Calculated properties

NbSn3S8 (P-3m1) (at 2 GPa) was studied in rVV10, where its lowest zone-centre optic mode frequency (negative when imaginary) equals -76.42 cm^-1.
Within hybrid DFT (HSE06), Ba2CdO6Se (Fm-3m) is found to have a lowest zone-centre optic mode frequency (negative when imaginary) of 87.31 cm^-1.
Within MACE-MPA-0 (machine-learned potential), Pb4S2SeTe (Cm) (remark: doubtful: it relaxed to a cell whose proportions differ from the given one's by over 8%) is found to have a lowest zone-centre optic mode frequency (negative when imaginary) of 20.89 cm^-1.
BCl2CsO3Zn2 (R32) was studied in hybrid DFT (HSE06), where its lowest zone-centre optic mode frequency (negative when imaginary) equals 36.68 cm^-1.
Cu3Ta (Pm-3m) was studied in DFT (PBEsol), where its lowest zone-centre optic mode frequency (negative when imaginary) equals 109.8 cm^-1.
Au5Ta (C2/m) (+3% biaxial strain in the (001) plane) was studied in DFT (PBEsol), where its lowest zone-centre optic mode frequency (negative when imaginary) equals 48.41 cm^-1.
Mg3HgZn2Te6 (P3m1) was studied in DFT (r2SCAN), where its lowest zone-centre optic mode frequency (negative when imaginary) equals 18.39 cm^-1, its average κL at 300 K equals 2.993 W/mK, its κ_lat ⊥ c at 300 K equals 3.734 W/mK and its average κL at 300 K (isotopically pure) equals 3.076 W/mK.
Within DFT (PBEsol), lead tetroxide (Pb3O4) (Pbam) (+4.5% uniaxial strain along [010], other dimensions held) is found to have a lowest zone-centre optic mode frequency (negative when imaginary) of 28.09 cm^-1, a mean high-frequency relative permittivity of 6.672 and a mean long-wavelength refractive index of 2.583. Experiment gives unstrained Pb3O4 (phase not stated) a refractive index of 2.42 (powder, at 589 nm, pigment).